Simulation summary

| compound | case | method | remark | result |
|---|---|---|---|---|
| bare TiN(100) | reaction C5H4N* + H2O → pyridine + OH* at a full inhibitor layer of pyridine (bound by pyridine → C5H4N* + ½ H2; 4.5 per nm²), 1.78 nm² cell | r2SCAN+rVV10 | this method missed its lab check on layers' densities and losses | activation barrier from the adsorbed state 0.29 eV; ETS relative to the separated reactants -0.71 eV; reaction energy to the adsorbed products, relative to the separated reactants -1.81 eV; reaction energy including product desorption, relative to the separated reactants -0.54 eV; byproduct desorption energy, E_des 1.27 eV |
| CaTiO3 (perovskite, 8 f.u.) with 1 Sc-for-Ti and 1 Ta-for-Ti substitutions | lowest-energy config. found, stress = 0, SG P1, pseudocubic a ≤ b ≤ c | PBEsol on r2SCAN+rVV10 geometries | this method missed its lab check | electronic dielectric constant along a 5.74; ε∞ (E ∥ b) 5.75; optical-frequency dielectric constant for E ∥ c 5.71 |
| amorphous TiO2 with 4.1 OH/nm² | reaction O-H* + MoO2Cl2 → O-MoO2Cl* + HCl at a full inhibitor layer of acetylacetone (enol) (bound by Hacac + OH* → C5H7O2* + H2O; 2.0 per nm²), less one molecule per cell,, 1.46 nm² surface unit cell, gas-phase pressure of 10 Pa | transition-state theory on ωB97M-V//r2SCAN+rVV10 | not checked against measurements; from a constrained structure, not a true saddle; one patch of a glass that a learned potential made; with estimated vibrations | log10 of net reaction events per site per second at 250 °C, disregarding competing reactions 3.1; log10 of net reaction events per site per second at 400 °C, disregarding competing reactions 2.3; log10 of net reaction events per site per second at 550 °C, disregarding competing reactions 1.8 |
| amorphous Al2O3 with 7.2 OH groups/nm² | C atom (in C2H2; bonded to H and C, and to O of the surface) of reacted C2H2 (turned into C2H3O (with OH from the slab, on Al)), adsorption density 0.90 nm⁻² | PBEsol ΔSCF on r2SCAN+rVV10 geometries | one small patch, and a learned potential made the glass; the surface is metastable, as it has a lower form; other products may be lower | C 1s binding energy (referenced to the vacuum level of the adsorbate-free surface, calibrated to one measured line) 290.94 eV |